Within HSE, the F-vacancy pair (F_C–V_C) in 4H-silicon carbide (space group #186) (4H polytype, charge 0, spin 1/2, on the quasi-cubic site of C and the quasi-cubic site of C, about C1 symmetry, nucleus: Si with 4 C at 1.87 to 1.89 Å, 2.9 Å from the atom with the most spin) is found to have a ∫(ρ↑ − ρ↓) dV over the atom's Voronoi cell of 0.025 electrons, a Ns↑ − Ns↓ in the atom's PAW sphere of 0.004 electrons, a l = 1 component of the spin population in the atom's PAW sphere of 0.003 electrons and a d contribution to the site's PAW-sphere spin magnetisation of 0.006 electrons.
Within PBEsol on HSE06 geometries, the C-Ge pair (C_Si–Ge_Si) in alpha-quartz silica (space group #154) (charge +1, spin 1/2, about C1 symmetry, nucleus: Si with 4 O at 1.60 to 1.66 Å, 1.66 Å from the atom with the most spin) is found to have a ∫(ρ↑ − ρ↓) dV over the atom's Voronoi cell of -0.006 electrons.
The Au-F pair (Au_Si–F_i) in diamond cubic silicon (charge 0, spin 1, about Cs symmetry, nucleus: Si with 4 Si at 2.35 to 2.37 Å, 3.83 Å from the atom with the most spin, mean of 2 alike) was studied in DD-PBE0 on HSE06 geometries (remark: the ground state is unsure), where its ∫(ρ↑ − ρ↓) dV over the atom's Voronoi cell equals 0.010 electrons.
Interstitial C in zinc-blende SiGe (space group F-43m) (an ordered alloy, charge -1, spin 1/2, about Cs symmetry, nucleus: Si with 4 Ge at 2.40 to 2.49 Å, 5.86 Å from the atom with the most spin) was studied in PBEsol on HSE06 geometries, where its ∫(ρ↑ − ρ↓) dV over the atom's Voronoi cell equals 0.045 electrons.
Y on Si's site in β-Si3N4 (space group P63/m) (charge -2, spin 1/2, about Cs symmetry, nucleus: Si with 4 N at 1.72 to 1.73 Å, 7.39 Å from the atom with the most spin) was studied in PBEsol on HSE06 geometries (remark: this charge is never the stable one), where its ∫(ρ↑ − ρ↓) dV over the atom's Voronoi cell equals 0.004 electrons.
Within DD-PBE0 on HSE06 geometries, the Ti-vacancy pair (Ti_Hf–V_O) in monoclinic hafnium oxide (charge -1, spin 1/2, on the O site with 3 Hf at a mean 2.08 Å, about C1 symmetry, nucleus: Ti with 6 O at 2.04 to 2.41 Å, part of the defect and with the most spin) is found to have a ∫(ρ↑ − ρ↓) dV over the atom's Voronoi cell of 1.043 electrons.
The N-vacancy pair (N_As–V_Ga) in zinc-blende gallium arsenide (space group #216) (charge -2, spin 1/2, about C1 symmetry, nucleus: Ga with 4 As at 2.46 to 2.50 Å, 2.47 Å from the atom with the most spin) was studied in r2SCAN on HSE06 geometries, where its ∫(ρ↑ − ρ↓) dV over the atom's Voronoi cell equals 0.032 electrons.
The vacancy-vacancy pair (V_N–V_Si) in sinoite (disilicon dinitride oxide) (charge +1, spin 1, about C1 symmetry, nucleus: Si with 1 O at 1.62 Å and 3 N at 1.72 to 1.74 Å, 1.72 Å from the atom with the most spin, mean of 2 alike) was studied in HSE, where its ∫(ρ↑ − ρ↓) dV over the atom's Voronoi cell equals 0.006 electrons, its Ns↑ − Ns↓ in the atom's PAW sphere equals -0.004 electrons, its l = 1 component of the spin population in the atom's PAW sphere equals -0.007 electrons and its d contribution to the site's PAW-sphere spin magnetisation equals 0.007 electrons.
Within DD-PBE0 on HSE06 geometries, Fe on Ti's site in anatase TiO2 (space group I41/amd) (charge +2, spin 2, about Cs symmetry, nucleus: Fe with 6 O at 1.78 to 1.90 Å, part of the defect and with the most spin) (remark: a lower, rearranged state exists) is found to have a ∫(ρ↑ − ρ↓) dV over the atom's Voronoi cell of 2.512 electrons.